[HISS] Si dangling bond (backed by one Ge, one O and one Si) with P in place of the Si near the interface of HfO2/SiO2 on Si0.75Ge0.25(001) strained to Si, 0.6 Å inside Si0.75Ge0.25 from interface 1, the top Si0.75Ge0.25 (001) surface capped by SiO2 (remark: one site in one model; not checked against measurements): passivation reaction energy (negative if exothermic) exchanging atoms with black P and Si (Fermi level at mid-gap of Si0.75Ge0.25) = -0.28 eV
[DD-r2SCAN] β-gallia, C_O defect, O site with Ga coordination number 3 and average bond distance 1.91 Å, supercell moment 1 μB for charge +3, 0 μB for charge +2, metastable atomic arrangement for charge +3 (remark: it has rearranged away from the named sites; one charge is never the lowest (negative U)): configuration coordinate displacement ΔQ for the +3/+2 transition = 2.94 amu^½ Å, maximum atomic displacement between charge states +3 and +2 = 0.18 Å
[harmonic transition-state theory on optB88-vdW//rev-vdW-DF2] PFO(ads) → PF(ads) + O(ads) on the Ru(0001) surface (remark: the same calculation in rev-vdW-DF2 missed its lab check on barriers): log10 k_fwd (s⁻¹) at 200 °C = 2.6, log10 k_fwd (s⁻¹) at 300 °C = 4.4, log10 k_fwd (s⁻¹) at 400 °C = 5.7, base-10 logarithm of the per-site reverse rate constant in s⁻¹ at 300 °C and unit coverages = -1.1
[r²SCAN] a-InGaO (In:Ga = 2:1), O atom (bonded to 3 In and 1 Ga; 3.03 Å from the defect) at interstitial H (charge +1; as a hydroxyl; nearest metals Ga at 2.5 Å, Ga at 2.6 Å, Ga at 2.6 Å, In at 2.8 Å and In at 2.9 Å) (remark: such values missed their lab check; a learned potential made the glass): C_Q(¹⁷O) = -2.87 MHz, quadrupole asymmetry parameter η = 0.42
[RPBE//rev-vdW-DF2] copper dialuminide (I4/mcm), (100) slab, outer planes as cut: Al2/Al2/Cu2/Al2 at depths of 0.0/1.1/2.1/3.0 Å, axes: 6.0 × 6.0 × 4.9 Å (remark: not checked against measurements): work function = 4.30 eV
[HSE06 + Boltzmann transport with a constant mean free path] Ga12PdY4 (Im-3m), relaxed using the r2SCAN functional (remark: the same calculation in r2SCAN missed its lab check): ordinary low-field Hall coefficient R_H at 295 K (negative for electrons) = 7.32 ×10⁻¹⁰ m³/C
[HSE06 (partly with r2SCAN force constants) + T-matrix and Boltzmann transport] 3C-carborundum, O_C defect, charge +2, defect conc. 1E20 cm-3, w/o free-carrier scattering (remark: the same calculation in r2SCAN missed its lab check on dopants that give free carriers; the defect's scattering is probably a little low; may not be converged in the phonon mesh): lattice thermal conductivity reduction at 300 K = 44 %, extra thermal resistivity at T = 300 K = 1.4 m K/kW
[r2SCAN ΔSCF] gallium(III) arsenide, O_i defect, charge 0, atom: Ga with 1 O at 1.83 Å and 3 As at 2.42 to 2.43 Å, 1.8 Å from the defect (remark: such values missed their lab check, which had only other elements; one k-point can split like atoms by about 0.3 eV; it probably gave Ga-O's shift in GaAs the wrong sign): E_B(Ga 2p) − E_B(Ga 2p, perfect crystal) = -0.21 eV
[HISS] gallium(III) nitride, N_Ga defect, total magnetic moment 1 μB for q = +1 and 0 μB for q = 0 (remark: such values missed their lab check): Franck–Condon relaxation energy in charge state +1 after a vertical transition from charge state 0 = 0.76 eV, Huang–Rhys factor for lattice relaxation after the charge-state change 0 → +1, evaluated in charge state +1 = 16, 1D effective phonon energy ħΩ, charge +1, +1/0 CCD = 41 meV, Franck–Condon relaxation energy in charge state 0 after a vertical transition from charge state +1 = 0.72 eV, Huang–Rhys factor for lattice relaxation after the charge-state change +1 → 0, evaluated in charge state 0 = 17, 1D effective phonon energy ħΩ, charge 0, +1/0 CCD = 38 meV
[r2SCAN ΔSCF on r2SCAN+rVV10 geometries] bare Mo(110) slab, surface Mo atom (bonded to 10 Mo, and to C and Ga of the adsorbate; 0.1 Å above the adsorbate-free surface's top heavy atom) beside reacted GaMe3 (split into CH3Ga (on Mo) and 2 × CH3 (on Mo)), at a coverage of 0.89/nm² (remark: its lab check passed, but had no case like this; other products may be lower): Mo 3d5/2 binding energy (referenced to the Fermi level, calibrated to one measured line) = 227.82 eV, Mo 3d5/2 CLS relative to the substrate component = -0.07 eV, Mo 3d5/2 core-level shift excluding final-state screening, relative to the same line of the substrate = 0.08 eV, core-hole screening contribution to the Mo 3d5/2 BE shift relative to the substrate signal = -0.15 eV
[HSE06] aluminium nitride, V_N-Ge_Al associate, ground-state configuration in each charge state (remark: its two charges lie on unlike sites or axes; not checked against measurements): (+1/0) charge transition level above the VBM at -1.5% hydrostatic volume change = 3.444 eV, (+1/0) charge transition level above the VBM at +1.5% hydrostatic volume change = 3.418 eV, defect level E(+1/0) − E_v, (001) biaxial strain of -2% = 3.175 eV, defect level E(+1/0) − E_v, (001) biaxial strain of +2% = 3.656 eV, (+1/0) charge transition level above the VBM at -1% strain under uniaxial stress along [100], most favorable defect orientation = 3.435 eV, (+1/0) charge transition level above the VBM at +1% strain under uniaxial stress along [100], most favorable defect orientation = 3.499 eV
[rev-vdW-DF2] (0001)-oriented β-Si3N4 functionalized with OH (6.0 nm⁻²) and NH (6.0 nm⁻²), ordered monolayer of the aminosilane C16H37NSi (O-H* + R-SiMe2(NMe2) → O-SiMe2R* + HNMe2, R = dodecyl), Γ = 2 molecules nm⁻², 1/cell (remark: not checked against measurements): monolayer formation energy per molecule from the uncoated substrate and the vapor (negative values favorable) = -1.62 eV, reaction energy per unit area relative to the uncoated surface and gas-phase molecules (negative = favorable) = -3.2 eV/nm²
[HSE06 on r2SCAN+rVV10 geometries] Hf-doped 180° (110) domain wall (Hf on the Zr site) in the polar orthorhombic Pca2_1 phase of Hf0.5Zr0.5O2, with the tetragonal pattern reversed and the polar layers in register, cations ordered in planes that alternate along c, charge 0, defect at (0, 0.5, 0.5) of the non-polar parent's cell, one defect per 74 Å² of wall, wall moving with oxygen crossing the cation plane (remark: not checked against measurements; depends on the cell's width): activation energy of the single wall step that crosses the defect, taken in the easier direction = 0.299 eV, energy barrier for the domain wall to step through the defect in the harder direction = 0.302 eV, overall barrier to wall passage through the defect, lower-barrier direction = 0.299 eV, overall energy barrier for the domain wall to pass the defect, harder direction = 0.302 eV, pristine-wall migration barrier for the same area of wall = 0.283 eV
[HSE06] diamond cubic Si (Fd-3m), interstitial Si, in its lowest form at each charge (remark: a charge isn't stable at this strain): charge transition level ε(0/-1) relative to the VBM at -2% biaxial strain in the (001) plane, most favorable defect orientation = 0.934 eV, charge transition level ε(0/-1) relative to the VBM at +2% biaxial strain in the (001) plane, most favorable defect orientation = 0.915 eV, (0/-1) charge transition level above the VBM at +1% strain under uniaxial stress along [110], most favorable defect orientation = 1.066 eV
[r2SCAN+rVV10] polar orthorhombic (Pca21) Hf0.5Zr0.5O2 with Ce on 6.25% of the cation sites, clamped to the polar phase's (111) plane at -1% biaxial strain, in its own lowest orientation, one quasi-random Hf15Zr15Ce2O64 cell: cell volume divided by the number of cation sites = 33.63 Å³, average in-plane stress (positive = tensile, negative = compressive) = -3.7 GPa
[B3LYP-D4/C-PCM] third transition state in the aqueous cleavage of the Si-N bond of SiF3-N(SiH3)2 (a cluster model of silicon nitride) by water (helped by ethylenediamine), 3 further explicit waters, etchant at 1 mol/L, associative path; at this point: Si-O forms and H transfer: r(Si–N_leaving) = 1.775 Å, unsigned wavenumber of the imaginary mode = 50 cm^-1, internuclear distance of the nascent Si–O bond = 2.859 Å, angle of the bond being formed to the leaving-group bond = 79 deg
[r²SCAN] a-In–Ga–Zn–O with cation ratio In:Ga:Zn = 3:1:2, O atom (neighbours Zn at 1.96 Å (which has 5 O), In at 2.19 Å (5 O), In at 2.22 Å (6 O), In at 2.41 Å (5 O); 2.69 Å from the defect) at interstitial H (charge 0; as H on metal; nearest metals In at 2.4 Å, Zn at 2.7 Å, Zn at 2.8 Å, Zn at 3.0 Å and In at 3.1 Å) (remark: a learned potential made the glass; the structure isn't a minimum in HSE06; this form is never the stable one in HSE06): l = 0 component of the spin population in the atom's PAW augmentation sphere = 0.001 electrons, on-site p spin magnetisation within the PAW radius = 0.050 electrons
[transition-state theory on rev-vdW-DF2//r2SCAN+rVV10] bare (100) face of TiN, reaction [C5H4N]* + Ru(EtCp)2 → EtCp* + [C5H4N]Ru(EtCp)* (Ru(EtCp)2 = bis(ethylcyclopentadienyl)ruthenium) at a full inhibitor layer of pyridine (bound by pyridine → C5H4N* + ½ H2; 4.5 per nm²), surface cell area 1.78 nm², p = 10 Pa (remark: not checked against measurements; from a constrained structure, not a true saddle; the final products' energy is unknown; with estimated vibrations): log10 of net reaction events per site per second at 150 °C, disregarding competing reactions = -95.5, log10 of net reaction events per site per second at 250 °C, disregarding competing reactions = -77.4, log10 of net reaction events per site per second at 350 °C, disregarding competing reactions = -65.1
[r2SCAN+rVV10] aluminium antimonide, P_Al defect: d_min(P–Sb), q = -1 = 2.60 Å, off-centre displacement of the P atom at charge -1 = 1.40 Å
[PBE0-D4//rev-vdW-DF2] solid Ru(C6H5O)(C5H5) (C6H5O has SMILES [O-]C=C1C=CC=C1), molecular crystal, space group P212121, 4 formula units per primitive cell, hypothetical packing copied from the Fe analogue (remark: the same calculation in rev-vdW-DF2 missed its lab check on differences between like compounds; melting and decomposition are ignored; this method overstates metal-organics' vapor pressures, on average over tenfold): log10 VP (Pa, 25 °C) = 1.0, log10 VP (Pa, 50 °C) = 2.1, log10 VP (Pa, 100 °C) = 4.0, log10 VP (Pa, 150 °C) = 5.3, subl. temp. (VP = 1 mmHg) = 323 K
[HSE06 on r2SCAN geometries] InGaZnO4 quenched into the amorphous state at 270 K ps⁻¹, O atom (bonded to 2 In and 1 Ga; 2.39 Å from the defect) at interstitial H (charge -1; as H on metal; nearest metals Ga at 1.6 Å, Ga at 2.0 Å, In at 2.6 Å, Zn at 3.5 Å and Zn at 3.5 Å) (remark: such values missed their lab check; a learned potential made the glass; usually not the lowest form at this charge): C_Q(¹⁷O) = 6.01 MHz
[r2SCAN+rVV10//rev-vdW-DF2] elementary step MoBr4* + SiI3* → MoBr3* + SiBrI3* on Si-terminated tetragonal MoSi2(112) (remark: the same calculation in rev-vdW-DF2 missed its lab check; close to its periodic image, so may depend on the cell's size; the path may rise further; only an estimate, as no saddle converged): transition-state energy relative to the separately adsorbed reactants = 1.77 eV
[r2SCAN+rVV10//rev-vdW-DF2] atomic N on NH-precovered Ir(111) (3.9 NH/nm²), surface cell area 1.03 nm² (remark: the same calculation in rev-vdW-DF2 missed its lab check on clean surfaces; the layer rearranges into a lower form than its reference; the search may have missed a lower arrangement of the layer): formation energy relative to NH3(g) and H2(g) = 0.82 eV, ΔΔE_ads vs. clean surface (positive = weaker binding) = 0.30 eV
[ωB97M-V//ωB97X-D3(BJ)] gas-phase dissociative ionization e⁻ + TaPhF4 → TaF4 + Ph⁺ + 2 e⁻ (remark: not checked against measurements): 0 K thermochemical threshold energy = 11.59 eV